According to HSE06 hybrid DFT, Pd₆InTe (P4/mmm) has a N(E) within ~0.2 eV of EF of 0.309 states/eV per atom. According to PET-OMat-S (machine-learned potential), fcc cobalt has a bulk modulus B0 of 169 GPa. When Co (Fm-3m) is measured, the bulk modulus is 187 GPa (fcc). According to DFT (PBEsol), CdMnSc₂C (P4/mmm) (remark: not the ground state; doubtful) has a bulk modulus B0 of 132 GPa. According to r2SCAN meta-GGA, V₂ZrBaO₈ (P3̄m1) (remark: doubtful: two programs disagree under PBEsol) has an optical extinction coefficient at a wavelength of 589 nm of 0.000 and an optical extinction coefficient at a wavelength of 193 nm of 0.901. According to DFT (PBEsol), CdHg₂STe₂ (I4̄m2) (constrained to the Hg₂ZnSTe₂ lattice) has an average nearest-neighbor distance ⟨dNN⟩ of 2.636 Å and a ⟨dNN⟩ (Cd site, 4-fold coordination) of 2.731 Å. According to DFT (PBEsol), In₂Pd₂AgNi (P3m1) has a lattice parameter along the a axis of 4.462 Å, a c lattice constant of 5.528 Å, a mass density of 10.61 g cm⁻³ and an average nearest-neighbor distance ⟨dNN⟩ of 2.673 Å. According to r2SCAN meta-GGA, MoW₂Si₂ (P4/mbm) has a Hill shear modulus of 102.8 GPa, a modulus of elasticity (Hill average) of 272.5 GPa, a c11 of 353.6 GPa, a c12 of 228.3 GPa, a c13 of 208.2 GPa and a c33 of 347.6 GPa. At the r2SCAN meta-GGA level, ZrCu3S4 (P-43m) (-1% biaxial strain in the (001) plane) shows a N(E) within ~0.2 eV of EF of 1.006 states/eV per atom, an energy relative to the unstrained structure of 1.307 meV per atom and a mean in-plane stress (negative in compression) of -0.916 GPa.